Within r2SCAN+rVV10, the Pt(111) surface carrying 3.7 adsorbed chlorine atoms per nm², with no termination before adsorption (0.80 nm² cell) (remark: from a provisional projection; r2SCAN+rVV10's magnetism here may be an artefact) is found to have an arithmetic mean of the Cl-Pt ICOHP over added Cl atoms bonded to 2 Pt of -2.12 eV and a mean Cl-Pt bond order (ICOBI) for added Cl bonded to 2 Pt of 0.32.